Task: estimate the DFT (PBEsol) result for Ag2Pt5Zr (I4/mmm, tetragonal).
Answer: formation energy per atom -0.5 eV/atom

Task: estimate the DD-r²SCANH result for C4H10S (P1, triclinic).
Answer: calculated lowest direct band-gap energy E_dir 7.311 eV